TaFe₃ (space group Fm3̄m)
functional: PBE
Debye temperature from elastic constants: 388.2 K

InGaPAs (space group Pmm2)
functional: PET-OMat-S (machine-learned potential)
Debye temperature from elastic constants: 298.7 K

ordered Ti₀.₅Zr₀.₅C (space group P4/mmm)
functional: revPBE
Debye temperature from elastic constants: 772.3 K

GaAl2As2P (space group P3m1)
functional: PBEsol
Debye temperature from elastic constants: 395.0 K

Sn₂ZrSiGe₄ (space group Cm), Cm site ordering, fraction of unlike pairs = 0%
functional: PET-OMAD-S (machine-learned potential)
Debye temperature from elastic constants: 220.3 K

Ge6SSe3Te2 (space group Cm)
functional: PBEsol
Debye temperature from elastic constants: 271.4 K

LiCu₂Zn (space group P4/mmm)
functional: PBE
Debye temperature from elastic constants: 330.1 K

ordered Si₀.₅Ge₀.₅ (space group P6̄m2)
functional: LDA
Debye temperature from elastic constants: 466.3 K

Al2AsSb (space group P-4m2)
functional: r²SCAN
Debye temperature from elastic constants: 343.5 K

Zn₃SeTe₂ (space group P3m1)
functional: r²SCAN
Debye temperature from elastic constants: 243.0 K

Mg₃SeTe₂ (space group P3m1)
functional: r²SCAN
Debye temperature from elastic constants: 214.1 K

In₄GaAlN₆ (space group P3m1)
functional: r²SCAN
Debye temperature from elastic constants: 447.4 K

Zn2SeTe (space group P3m1)
functional: PBEsol+U
Debye temperature from elastic constants: 242.6 K

ordered NiS₀.₅Se₀.₅ (space group R3̄m)
functional: PBEsol
Debye temperature from elastic constants: 353.7 K

InNaS (space group P4/mmm)
functional: LDA
Debye temperature from elastic constants: 241.8 K

HfAl (space group P4/mmm)
functional: r²SCAN
Debye temperature from elastic constants: 346.3 K

ordered Mg₀.₂₅Zn₀.₇₅Se (space group P3m1)
functional: PBEsol
Debye temperature from elastic constants: 257.4 K

ordered Ga₀.₂₅In₀.₇₅As₀.₇₅Sb₀.₂₅ (space group Pmm2)
functional: PBEsol
remark: doubtful
Debye temperature from elastic constants: 230.0 K

In₂NP (space group Pmc2₁)
functional: r²SCAN
Debye temperature from elastic constants: 327.7 K

L12 Fe₃Ni
functional: PBEsol
Debye temperature from elastic constants: 503.7 K

TiPN3 (space group Amm2)
functional: PBEsol
Debye temperature from elastic constants: 618.9 K

In₃PAs₂ (space group Imm2)
functional: LDA
Debye temperature from elastic constants: 260.0 K

Lu₂ScAlO₆ (space group P4/mmm)
functional: PBEsol
Debye temperature from elastic constants: 556.9 K

ordered In₀.₅Ga₀.₅N (space group P3m1)
functional: PBEsol
Debye temperature from elastic constants: 460.6 K

Heusler VMn₂Al (space group Fm3̄m)
functional: PBEsol
remark: doubtful
Debye temperature from elastic constants: 592.0 K

ordered InP₀.₅As₀.₅ (space group Cm)
functional: PBE
remark: doubtful
Debye temperature from elastic constants: 253.8 K

CaF2-type PtAl₂
functional: PBE
Debye temperature from elastic constants: 287.8 K

ordered PbSn₀.₅Ge₀.₅ (space group P4̄m2)
functional: PBEsol
Debye temperature from elastic constants: 151.9 K

HgMgS2 (space group P63mc)
functional: LDA
Debye temperature from elastic constants: 204.2 K

bcc Cr
functional: LAK
Debye temperature from elastic constants: 620.3 K
measured: Debye temperature = 630 K (low-temperature value)

CsCl-type RhAl
functional: PET-OMat-S (machine-learned potential)
Debye temperature from elastic constants: 474.7 K

ordered Mg₀.₅Zn₀.₅SiO₃ (space group R3)
functional: PBEsol
Debye temperature from elastic constants: 758.0 K